pyrochlore Hf$_2$O$_7$Y$_2$; PBEsol; ρ: 7.62 g/cm^3; formation energy ΔE$_{cp}$ relative to the most competing phases: 46 meV/atom